Calculated properties

Within r²SCAN, the V<sub>Ga</sub><sup>×</sup> defect in Ca<sub>3</sub>Ga<sub>2</sub>N<sub>4</sub> [C2/c, no. 15] (Ga-rich conditions) is found to have a defect formation enthalpy ΔH<sub>f</sub> of 5.11 eV.
The V<sub>Te</sub><sup>×</sup> defect in GeSb<sub>2</sub>Te<sub>4</sub> [R3m, no. 160] (Wyckoff position 3a at (0, 0, 0.11), Te-rich limit) was studied in r²SCAN+rVV10, where its defect formation enthalpy ΔH<sub>f</sub> equals 1.52 eV.
A neutral Sb vacancy in In7AlSb8 [F-43m] (site 16e at 0.88 0.88 0.88, Sb-rich) was studied in r²SCAN+rVV10, where its defect formation enthalpy ΔH<sub>f</sub> equals 2.67 eV.
The V<sub>Al</sub><sup>×</sup> defect in Au<sub>2</sub>Al [Pnma, no. 62] (Al-rich conditions) was studied in r²SCAN, where its defect formation enthalpy ΔH<sub>f</sub> equals 1.15 eV.
The V<sub>La</sub><sup>×</sup> defect in La<sub>3</sub>RhIn<sub>5</sub> [P-62m, no. 189] (La-rich conditions) was studied in r²SCAN, where its defect formation enthalpy ΔH<sub>f</sub> equals 3.55 eV.
Within r²SCAN, the V<sub>Ga</sub><sup>×</sup> defect in Zr<sub>2</sub>Ga<sub>3</sub> [Fdd2, no. 43] (Wyckoff position 16b (0.07, 0.12, 0.51), in the Ga-rich limit) is found to have a defect formation enthalpy ΔH<sub>f</sub> of 2.24 eV.
Within r²SCAN+rVV10, the V<sub>As</sub><sup>×</sup> defect in Ba<sub>8</sub>As<sub>4</sub>Br<sub>3</sub>Cl [R-3m, no. 166] (Wyckoff position 3a at (0, 0, 0), As-rich limit) is found to have a defect formation enthalpy ΔH<sub>f</sub> of 3.65 eV.
A neutral Y vacancy in Y4SiSe3 [I4/mmm] (site 4e at 0 0 0.24, Y-rich) was studied in r²SCAN, where its defect formation enthalpy ΔH<sub>f</sub> equals 1.86 eV.